DFT results

Q: What does r²SCAN give for N-decorated O vacancy near the interface of amorphous HfO2 on amorphous InGa3Zn2O8 (0.7 Å from interface 1 on the amorphous InGa3Zn2O8 side) (remark: one site in one model; not checked against measurements)?
A: The binding energy Eb referenced to an isolated N atom, positive for a bound state, with the defect charge unchanged at 0 is 3.57 eV.

Q: What does r2SCAN+rVV10 give for the etch step (*Ge)2GeBr2 + HBr(g) → (*Ge)GeBr3 + *GeH (HBr breaking the Ge-Ge back bond; once the site has reacted with 1 Br2) on Ge(100)-(2×1), with one Br on each dimer atom (1.28 nm² cell) (remark: includes the strain of a crowded layer; its k-points omit Γ, so the gap may be too wide; one ligand starts as a bridge to another atom)?
A: The calculated Eg of the thin slab before reaction, surface states included is 1.06 eV.

Task: estimate the LAK on r2SCAN geometries result for an O atom (bonded to 4 In; 2.80 Å from the defect) at an O vacancy (charge +2; the missing O was bonded to 3 In and 1 Zn; nearest metals Zn at 2.5 Å, In at 2.6 Å, In at 2.7 Å, In at 2.7 Å and In at 3.0 Å) in In-Zn-O in the amorphous phase (In:Zn at. ratio 5:1) (remark: such values missed their lab check; a learned potential made the glass).
Answer: NQCC C_Q for ¹⁷O -2.19 MHz

Task: estimate the optB88-vdW//rev-vdW-DF2 result for the loss of one H atom from adsorbed N2H4 to the Rh(111) surface, leaving NH2NH* and H*, at a CH2CHCH2 precoverage of 3.0 per nm² (A = 1.01 nm²) (remark: the same calculation in rev-vdW-DF2 missed its lab check on clean surfaces' barriers).
Answer: activation barrier relative to the adsorbed reactant 0.73 eV, activation barrier for the back reaction starting from separately adsorbed products 1.07 eV and ΔETS relative to the clean surface (gas-phase reference for both) 0.36 eV

Q: What does ωB97M-V//ωB97X-D3(BJ) give for the loss of F⁻ from SFBr on gas-phase electron attachment to leave neutral SBr (remark: not checked against measurements)?
A: The 0 K thermochemical threshold energy is 0.17 eV.

Task: estimate the harmonic transition-state theory on r2SCAN+rVV10//rev-vdW-DF2 result for the reaction Mo(Cp)* + H* → Mo* + CpH* on Si-terminated Mo3Si(110) (remark: the same calculation in rev-vdW-DF2 missed its lab check on barriers; only an estimate, as no saddle converged).
Answer: base-10 logarithm of the per-site reverse rate constant in s⁻¹ at 300 °C and unit coverages 5.3

Q: What does r2SCAN ΔSCF on r2SCAN+rVV10 geometries give for a surface O atom (bonded to Hf, and to Hf of the adsorbate; 0.1 Å above the adsorbate-free surface's top heavy atom) beside the adsorbed product of the step O-H* + O-Hf(MeCp)2(OMe)* → (O)2Hf(MeCp)2* + MeOH (earlier: Hf(MeCp)2Me(OMe) binds at O-H and loses Me as CH4) on hydroxylated m-HfO2(-111) slab with 2.3 singly coordinated and 2.3 bridge-bonded OH groups per nm² of surface (adsorbate coverage of 0.76 per nm²) (remark: its lab check passed, but had no case like this; the product may have lower forms)?
A: The binding energy Eb of the oxygen 1s level with respect to the vacuum level of the surface without adsorbates (calibrated to one measured line) is 534.55 eV, the O 1s CLS relative to the substrate component is -0.66 eV, the initial-state term of ΔEB(O 1s) relative to the substrate line is -0.60 eV and the O 1s XPS shift due to final-state effects, measured from the substrate's own peak is -0.06 eV.

Q: What does HSE give for Br on Si's site in β-MoSi2 in P6222 (remark: this charge state isn't settled)?
A: The nearest-neighbour Br–Mo distance, charge state +1 is 2.47 Å, the Δr(Br) from the lattice site, q = +1 is 0.22 Å, the nearest-neighbour Br–Mo distance, charge state -1 is 2.45 Å, the Δr(Br) from the lattice site, q = -1 is 0.23 Å, the nearest-neighbour Br–Mo distance, charge state -3 is 2.59 Å and the Δr(Br) from the lattice site, q = -3 is 0.14 Å.